Computed values

[G0W0@ωB97X-D3(BJ)//ωB97X-D3(BJ)] gaseous SiCl2(NiPr2), name: dichloro(diisopropylamido)silicon (remark: not checked against measurements): binding energy of occupied level 13 (counted from the highest, with levels of like energy grouped) = 13.6 eV, binding energy of occupied level 14 (counted from the highest, with levels of like energy grouped) = 13.9 eV, binding energy of occupied level 15 (counted from the highest, with levels of like energy grouped) = 14.0 eV, binding energy of occupied level 16 (counted from the highest, with levels of like energy grouped) = 14.5 eV, binding energy of occupied level 17 (counted from the highest, with levels of like energy grouped) = 14.8 eV, binding energy of occupied level 18 (counted from the highest, with levels of like energy grouped) = 15.2 eV